{"compound": "Rb2HfS3", "space_group": "Cmcm, no. 63", "method": "r2SCAN+rVV10", "average QTAIM atomic volume of Rb [Å3]": 29.0, "average QTAIM atomic volume of Hf [Å3]": 13.6, "average QTAIM atomic volume of S [Å3]": 36.2}
{"compound": "Sb2(PO4)3", "space_group": "R-3, no. 148", "method": "r²SCAN", "minimum phosphorus–oxygen bond distance d_min [Å]": 1.52, "minimum antimony–oxygen bond distance d_min [Å]": 1.95}
{"compound": "Y2ScAg2", "space_group": "P4/mbm", "method": "r²SCAN", "spontaneous magnetization [T]": 0.17, "degree of spin polarisation at the Fermi energy [%]": 0.0}
{"compound": "C9H20N2O4", "space_group": "Cmc21", "method": "r2SCAN+rVV10", "CBM effective mass [m₀]": 15.00}